Simulation summary

compound; space group; case; method; remark; result
c-[C(CHCH)CHCHCHCH]* + O* → c-[C(CHCH)CCHCHCH]* + OH* on Rh(211); -; -; r2SCAN+rVV10//rev-vdW-DF2; "not checked against measurements; the slab's lower magnetic state isn't used"; reaction energy for separately adsorbed reactants and products -0.39 eV
Ce-doped tetragonal ZrO2 (P42/nmc) with 6.25% of the cation sites substituted; -; polar-phase (001) in-plane lattice, ε∥ = 0%, this phase in its lowest-energy epitaxial orientation, single quasirandom Zr30Ce2O64 supercell; DFT-LDA; not checked against measurements; "shortest pseudocubic lattice parameter 5.041 angstrom; second-longest pseudocubic lattice parameter 5.043 angstrom; longest edge of the pseudocubic cell 5.229 angstrom"
a-In-Zn-O (cation ratio In:Zn = 1:2); -; "In atom (with a share of the trapped electrons; neighbours O at 2.17, 2.19, 2.28, 2.28 and 2.41 Å; nearest metal Zn at 2.83 Å; 2.04 Å from the defect) at an O vacancy (charge 0; the missing O was bonded to 2 In and 3 Zn; nearest metals Zn at 2.0 Å, In at 2.0 Å, Zn at 2.1 Å, In at 2.2 Å and Zn at 2.5 Å)"; r²SCAN; "not checked against measurements; a learned potential made the glass; it may ionize in a larger cell; with the core hole its sign may differ"; "In 1s BE shift (initial state only) vs. mean In BE of the defect-free film 0.09 eV; ΔEB(In 1s, initial state) with respect to the same site in the defect-free cell 0.47 eV"
wurtzite CoO(0001) with 5.7 bridging OH per nm² (a model of cobalt's native oxide); -; "reaction HfCl4 → HfCl3* + Cl* at a full inhibitor layer of acetylacetone (enol) (bound by Hacac + OH* → C5H7O2* + H2O; 2.8 per nm²), 1.40 nm² cell"; optB88-vdW//r2SCAN+rVV10; "not checked against measurements; other bonds change too; this method nearly closes the oxide's gap"; energy change of reaction from isolated reactants to adsorbed products -2.50 eV
monoclinic (P21/c) ZrO2 with N on 3.12% of the anion sites and F on 3.12% of the anion sites; -; stress-free, Zr32O60N2F2 cell; r2SCAN+rVV10; not checked against measurements; "Hill bulk modulus, BH 187 GPa; polycrystalline shear modulus in the Hill approximation 92 GPa"
amorphous oxide with a metal composition of In:Ga:Zn = 1:3:6; -; "O atom (bonded to 1 Ga and 2 Zn; 2.66 Å from the defect) at interstitial H (charge -1; as a hydroxyl; nearest metals Zn at 2.4 Å, Zn at 2.5 Å, Ga at 2.8 Å, Ga at 2.9 Å and Zn at 2.9 Å)"; LAK on r2SCAN geometries; "such values missed their lab check; a learned potential made the glass; it may ionize in a larger cell; metals trap two of the electrons, and in HSE06 such forms are almost never as stable as charge +1"; ¹⁷O quadrupole coupling C_Q (eQV_zz/h) 4.55 MHz
amorphous oxide with a metal composition of In:Ga:Zn = 10:1:1; -; "In atom (bonded to 5 O; 3.93 Å from the defect) at an O vacancy holding two H (charge +2; as one H on metal and a hydroxyl; the missing O was bonded to 2 In, 1 Ga and 1 Zn; nearest metals In at 2.1 Å, Zn at 2.2 Å, In at 2.2 Å, Ga at 2.4 Å and Ga at 3.7 Å)"; LAK on r2SCAN geometries; "such values missed their lab check, which had only other elements; a learned potential made the glass"; ¹¹⁵In nuclear quadrupole coupling constant (C_Q) 182 MHz
F + Cr system (two neutral atoms in free space); -; interaction energy as a fraction of the bare internuclear repulsion, lowest state identified; scalar-relativistic r2SCAN; not checked against measurements; "ratio of the interatomic potential to the unscreened nuclear Coulomb repulsion at 0.4 Å 0.118; ratio of the interatomic potential to the unscreened nuclear Coulomb repulsion at 0.45 Å 0.0945; ratio of the interatomic potential to the unscreened nuclear Coulomb repulsion at 0.5 Å 0.0745; ratio of the interatomic potential to the unscreened nuclear Coulomb repulsion at 0.6 Å 0.0466; ratio of the interatomic potential to the unscreened nuclear Coulomb repulsion at 0.7 Å 0.0302; ratio of the interatomic potential to the unscreened nuclear Coulomb repulsion at 0.8 Å 0.0203"
bare Mo(110) slab; -; "reaction [C6H5N]H* + Ru(EtCp)2 → [C6H5N]Ru(EtCp)* + EtCpH (Ru(EtCp)2 = bis(ethylcyclopentadienyl)ruthenium) at a full inhibitor layer of aniline (bound by aniline → C6H6N* + ½ H2; 2.6 per nm²), supercell area 1.54 nm², p_gas = 10 Pa"; transition-state theory on rev-vdW-DF2//r2SCAN+rVV10; "not checked against measurements; with estimated vibrations"; log10(k/s⁻¹) from the adsorbed state at 250 °C -17.9
clean TiN(100) surface; -; "reaction Ru(EtCp)2 → C14H17Ru* + H* (by C-H scission, on the surface's metal atoms; Ru(EtCp)2 = bis(ethylcyclopentadienyl)ruthenium) at a full inhibitor layer of thiophene (bound by thiophene → C4H3S* + ½ H2; 3.9 per nm²), less one molecule per cell,, supercell area 1.78 nm², p_gas = 10 Pa"; transition-state theory on r2SCAN+rVV10; "not checked against measurements; assumes that the H is carried off; from a constrained structure, not a true saddle; other bonds change too; with estimated vibrations"; "log10 of the net rate per site in s⁻¹ at 150 °C, ignoring competing reactions -1.8; log10 of the net rate per site in s⁻¹ at 250 °C, ignoring competing reactions -1.6; log10 of the net rate per site in s⁻¹ at 350 °C, ignoring competing reactions -1.5"
S-phase Al2CuMg; -; J ∥ [100] on (010), single crystal, Fuchs-Sondheimer-type diffuse surfaces with p = 0; r2SCAN + a Boltzmann size-effect model; "not checked against measurements; its bulk resistivity comes from a calculation that missed its lab check"; "resistivity of a 5 nm wide square wire at 295 K 27.6 μΩ·cm; resistivity of a 10 nm wide square wire at 295 K 16.5 μΩ·cm; resistivity of a 20 nm wide square wire at 295 K 10.9 μΩ·cm"
the gas-phase reaction Al(CH3CH(CH2)CH3)2(CH3O) → Al(CH3CH(CH2)CH3)(CH3CHCH2)(CH3O) + CH3; -; -; a collision-limit estimate on ωB97M(2)//PBE0-D3(BJ) with Lindemann falloff; not checked against measurements; log k upper limit (base 10, k in s⁻¹) at 300 °C and 100 Pa N2 -11.6
rhenium substituting for molybdenum next to one hydrogen adatom in free-standing monolayer 2H-MoSe2; -; -; rev-vdW-DF2; -; most stable charge state for EF at midgap 0.00 e
Si(100)-(2×1), with one OH and one H on each dimer, and every OH on the same side of the row; -; "surface O atom (bonded to Si, and to Zr of the adsorbate; 0.1 Å above the adsorbate-free surface's top heavy atom) beside reacted ZrCp(NMe2)3 (turned into C11H24N3Zr (with H from the slab, on O)), coverage 0.85 per nm²"; HSE06 ΔSCF on r2SCAN+rVV10 geometries; "its lab check passed, but had no case like this; other products may be lower"; binding energy Eb of the oxygen 1s level with respect to the vacuum level of the surface without adsorbates (calibrated to one measured line) 534.67 eV
glassy In2O3; -; "O atom (bonded to 3 In; 3.07 Å from the defect) (the lower in coupling of 2 such) at an O vacancy holding one H (charge +1; as H on metal; the missing O was bonded to 4 In; nearest metals In at 1.9 Å, In at 2.2 Å, In at 2.3 Å, In at 2.5 Å and In at 3.7 Å)"; LAK on r2SCAN geometries; "such values missed their lab check; a learned potential made the glass"; ¹⁷O quadrupole coupling C_Q (eQV_zz/h) 3.43 MHz
SiClF3_ad → SiClF2_ad + F_ad on PtSi (011) (Si-terminated, axes b < a < c); -; -; harmonic transition-state theory on rev-vdW-DF2; this method missed its lab check on barriers; "200 °C forward rate constant, log10(k/s⁻¹) 2.6; 300 °C forward rate constant, log10(k/s⁻¹) 4.3; 400 °C forward rate constant, log10(k/s⁻¹) 5.4; log10 of the backward rate constant in site⁻¹ s⁻¹ at 300 °C and unit coverages -5.3; log10 of the reactive uptake coefficient per gas-surface collision at T = 300 °C -9.4"
Ir(CH2CHCH2)3 adsorbed on Ir(111) precovered with 3.7 CH3C per nm²; -; 1.61 nm² cell; rev-vdW-DF2; "this method missed its lab check on clean surfaces; it binds differently on the clean surface"; adsorption energy relative to that on the clean surface (positive = destabilized) 0.61 eV
GaN (wurtzite), Sc content 25% of all cation sites, Sc in alternate (0001) layers only; -; Ga36Sc12N48 cell at its equilibrium lattice parameters; GGA-PBEsol; not checked against measurements; electromechanical coupling factor kt² 4.1 %
clean RuAl(110) surface; -; "surface Ru atom (bonded to 6 Al and 4 Ru, and to Si and Cl of the adsorbate; 0.2 Å above the adsorbate-free surface's top heavy atom) beside reacted SiMe3Cl (split into C2H6Si (on Ru), CH3 (on Ru) and Cl (on Al and Ru)), adsorbed at an areal density of 1.00/nm²"; PBEsol ΔSCF on r2SCAN+rVV10 geometries; "its lab check passed, but had no case like this; other products may be lower"; ruthenium 3d5/2 core-electron binding energy shift (ΔCEBE) from the same level in the substrate 0.26 eV
gaseous tris(dimethylamido)aluminium (Al(NMe2)3); -; Al atom (bonded to 3 N), free gas-phase molecule; RPBE ΔSCF on r2SCAN+rVV10 geometries; its lab check passed, but lacked some of these elements; EB(Al 2p3/2) − EB(Al 2p3/2 of Al bonded to 3 Cl in gas-phase AlCl3) -3.79 eV
SiF2CH3 surface species on a Mo3Si(110) slab with silicon termination; -; -; rev-vdW-DF2; this method missed its lab check; ΔEf [CH4(g)/SiH4(g)/HF(g)/H2(g) reference] -3.03 eV
O-atom loss on electron ionization of gaseous PtOBr (products: PtBr⁺ + O + 2 e⁻); -; -; r2SCAN-D4//ωB97X-D3(BJ); "not checked against measurements; a ground state's spin is unsure"; thermochemical threshold at 0 K 13.79 eV
wurtzite aluminium nitride; P6_3mc; silicon incorporated on the aluminum sublattice, charge 0, spin 1/2, about Cs symmetry, nucleus: Al with 4 N at 1.88 to 1.90 Å, 3.15 Å from the atom with the most spin; HSE; "this charge is never the stable one; the isotropic part lacks core polarization"; "aluminum-27 A-tensor principal value closest to zero 67.1 MHz; principal ²⁷Al hyperfine coupling of second-largest magnitude 67.3 MHz; largest-magnitude principal value of the ²⁷Al hyperfine tensor 74.8 MHz"
La-Zn-Ga compound LaZnGa; P6_3/mmc; r2SCAN-relaxed structure; HSE06 + Boltzmann transport with a constant mean free path; not checked against measurements; "[ρ(B) − ρ(0)]/ρ(0) (orbital, B ⊥ J, mean of three axes, Bλ = 100 T nm) 2.0 %; [ρ(B) − ρ(0)]/ρ(0) (orbital, B ⊥ J, mean of three axes, Bλ = 1000 T nm) 71 %; longitudinal orbital MR ratio [ρ(B) − ρ(0)]/ρ(0) at Bℓ = 100 T nm, three-axis mean 0.64 %; longitudinal orbital MR ratio [ρ(B) − ρ(0)]/ρ(0) at Bℓ = 1000 T nm, three-axis mean 12 %"
AlB2-type CaGa2; -; r2SCAN-relaxed structure; PBEsol + Boltzmann transport with a constant mean free path; "not checked against measurements; the lattice has imaginary phonons at 295 K in one or more functionals"; "[ρ(B) − ρ(0)]/ρ(0) (orbital, B ⊥ J, mean of three axes, Bλ = 100 T nm) 0.45 %; [ρ(B) − ρ(0)]/ρ(0) (orbital, B ⊥ J, mean of three axes, Bλ = 1000 T nm) 19 %; longitudinal orbital MR ratio [ρ(B) − ρ(0)]/ρ(0) at Bℓ = 100 T nm, three-axis mean 0.098 %; longitudinal orbital MR ratio [ρ(B) − ρ(0)]/ρ(0) at Bℓ = 1000 T nm, three-axis mean 5.1 %"
a-Ga-Zn-O (cation ratio Ga:Zn = 2:1); -; "Zn atom (neighbours O at 1.92, 1.96, 1.97 and 1.98 Å; nearest metal Ga at 2.87 Å; 4.61 Å from the defect) at an O vacancy (charge +1; the missing O was bonded to 3 Ga; nearest metals Ga at 1.6 Å, Ga at 1.9 Å, Ga at 2.1 Å, Zn at 3.2 Å and Ga at 3.2 Å)"; HSE06 on r2SCAN geometries; "a learned potential made the glass; this form is never the stable one in HSE06"; "atomic s spin population ρs in the PAW sphere 0.002 electrons; p contribution to the atom's net spin in its projector augmented-wave (PAW) sphere 0.004 electrons; d contribution to the atomic spin moment inside the PAW sphere 0.003 electrons"
precomplex for the vapor-phase addition of CH3C(O)OH to cyclic OSiH2OSiH2 forming CH3C(O)OSiH2OSiH2OH; -; "singlet; second reactant: a molecular model of a siloxane ring of two Si; surface modeled: silica"; PBE0-D3(BJ)//ωB97X-D3(BJ); not checked against measurements; relative enthalpy ΔH at 298 K (isolated reactants taken as zero) -59.3 kJ mol⁻¹
beta-trisilicon tetranitride; P6_3/m; complex formed by oxygen incorporated on the nitrogen sublattice and the nitrogen vacancy, ground-state configuration in each charge state; r²SCAN; not checked against measurements; "relaxation volume for q = -1, EF at the VBM 0.4 Å^3; relaxation volume for q = -1, EF at the CBM -1.9 Å^3"
baddeleyite-type hafnium dioxide; -; nitrogen in an interstitial position, charge +1, atom: O with 1 N at 1.47 Å and 3 Hf at 2.13 to 2.36 Å, 1.5 Å from the defect; HSE06 ΔSCF on r2SCAN geometries; such values missed their lab check; "O 1s BE shift referenced to the same crystallographic site in the pristine host 2.45 eV; O 1s core-level binding energy shift relative to the average over O sites in the perfect crystal 2.19 eV"
formation of Al(N(CH3)2)* and Cl* from Al(N(CH3)2)Cl* on the IrAl(110) surface terminated by aluminum and iridium; -; -; rev-vdW-DF2; -; "d(Al–Cl) at the transition state for the bond being cleaved 2.68 angstrom; imaginary frequency of the transition state (magnitude, rigid slab) 93 cm⁻¹; q_Bader(ads) at the TS 0.61 e; zero-point energy correction to the forward activation energy -0.04 eV"
diffusion of the Ni self-interstitial along the Σ3 (111)[1-10] symmetric tilt grain boundary in CsCl-type NiAl; -; -; GGA-PBEsol; not checked against measurements; defect formation energy at the boundary minus that of the same defect in bulk NiAl -3.53 eV
the reaction Mo(OH)Cl* → MoCl* + OH* on Mo/N-terminated β-Mo2N(001); -; -; RPBE//rev-vdW-DF2; -; activation energy (Ea) relative to the adsorbed reactant state 0.89 eV